DFT results

Sc₄Sb₃Se in Pmm2, neutral scandium antisite on the antimony site (site 1 of 3), 32-atom cell, μ_i = μ_i(pure element)
functional: SOGGA
remark: doubtful: it includes the strain energy of another functional's geometry
formation enthalpy: 3.57 eV